telluronevskite (Bi3TeSe2) in P-3m1
functional: r2SCAN+rVV10
Drude plasma frequency: 0.37 eV
root-mean-square Fermi velocity: 1.92 ×10⁵ m/s
ρ·λ: 805 ×10⁻¹⁶ Ω m²
ωp,min: 0.18 eV
plasma frequency along the direction where it is highest: 0.44 eV
ρ0λ along the best axis: 589 ×10⁻¹⁶ Ω m²

ε1-copper germanide
functional: r2SCAN
Drude plasma frequency: 6.89 eV
root-mean-square Fermi velocity: 9.18 ×10⁵ m/s
ρ·λ: 9.87 ×10⁻¹⁶ Ω m²
ωp,min: 6.20 eV
plasma frequency along the direction where it is highest: 7.64 eV
ρ0λ along the best axis: 8.62 ×10⁻¹⁶ Ω m²

rhombohedral BaIn4LaSr2 in R-3m
functional: r2SCAN
Drude plasma frequency: 3.72 eV
root-mean-square Fermi velocity: 5.12 ×10⁵ m/s
ρ·λ: 19.8 ×10⁻¹⁶ Ω m²
ωp,min: 3.62 eV
plasma frequency along the direction where it is highest: 3.78 eV
ρ0λ along the best axis: 18.9 ×10⁻¹⁶ Ω m²

trigonal Mn8TaTi3 in P3m1
functional: r2SCAN
Drude plasma frequency: 1.73 eV
root-mean-square Fermi velocity: 1.95 ×10⁵ m/s
ρ·λ: 33.8 ×10⁻¹⁶ Ω m²
ωp,min: 1.20 eV
plasma frequency along the direction where it is highest: 2.47 eV
ρ0λ along the best axis: 17.3 ×10⁻¹⁶ Ω m²

orthorhombic NiP2Zr3 in Pnma
functional: r2SCAN
Drude plasma frequency: 2.71 eV
root-mean-square Fermi velocity: 2.95 ×10⁵ m/s
ρ·λ: 21.2 ×10⁻¹⁶ Ω m²
ωp,min: 1.84 eV
plasma frequency along the direction where it is highest: 3.43 eV
ρ0λ along the best axis: 13.6 ×10⁻¹⁶ Ω m²

monoclinic Fe2Ni3Pd2 in C2/m
functional: r2SCAN
Drude plasma frequency: 5.34 eV
root-mean-square Fermi velocity: 4.42 ×10⁵ m/s
ρ·λ: 11.1 ×10⁻¹⁶ Ω m²
ωp,min: 4.78 eV
plasma frequency along the direction where it is highest: 5.89 eV
ρ0λ along the best axis: 9.19 ×10⁻¹⁶ Ω m²

Sc2ZrZn5 in Amm2
functional: r2SCAN
Drude plasma frequency: 3.17 eV
root-mean-square Fermi velocity: 3.53 ×10⁵ m/s
ρ·λ: 19.0 ×10⁻¹⁶ Ω m²
ωp,min: 2.61 eV
plasma frequency along the direction where it is highest: 3.50 eV
ρ0λ along the best axis: 14.0 ×10⁻¹⁶ Ω m²

tetragonal Lu3NiRh2 in P4/mmm
functional: r2SCAN
Drude plasma frequency: 4.88 eV
root-mean-square Fermi velocity: 5.99 ×10⁵ m/s
ρ·λ: 13.3 ×10⁻¹⁶ Ω m²
ωp,min: 4.23 eV
plasma frequency along the direction where it is highest: 5.97 eV
ρ0λ along the best axis: 9.76 ×10⁻¹⁶ Ω m²

hexagonal Ni2Zn3Zr3 in P-62m
functional: r2SCAN
Drude plasma frequency: 3.90 eV
root-mean-square Fermi velocity: 3.37 ×10⁵ m/s
ρ·λ: 11.5 ×10⁻¹⁶ Ω m²
ωp,min: 3.06 eV
plasma frequency along the direction where it is highest: 5.17 eV
ρ0λ along the best axis: 6.66 ×10⁻¹⁶ Ω m²

Ni6Cu5Sb in P2/m
functional: r2SCAN
Drude plasma frequency: 4.32 eV
root-mean-square Fermi velocity: 3.99 ×10⁵ m/s
ρ·λ: 11.7 ×10⁻¹⁶ Ω m²
ωp,min: 3.69 eV
plasma frequency along the direction where it is highest: 5.13 eV
ρ0λ along the best axis: 8.82 ×10⁻¹⁶ Ω m²

Ni6ZnP3 in Cmc21
functional: r2SCAN
Drude plasma frequency: 2.53 eV
root-mean-square Fermi velocity: 2.80 ×10⁵ m/s
ρ·λ: 23.5 ×10⁻¹⁶ Ω m²
ωp,min: 1.71 eV
plasma frequency along the direction where it is highest: 3.42 eV
ρ0λ along the best axis: 13.5 ×10⁻¹⁶ Ω m²

tetragonal In7Pd2Y in I4/mmm
functional: r2SCAN
Drude plasma frequency: 5.25 eV
root-mean-square Fermi velocity: 8.89 ×10⁵ m/s
ρ·λ: 17.1 ×10⁻¹⁶ Ω m²
ωp,min: 4.18 eV
plasma frequency along the direction where it is highest: 5.71 eV
ρ0λ along the best axis: 14.8 ×10⁻¹⁶ Ω m²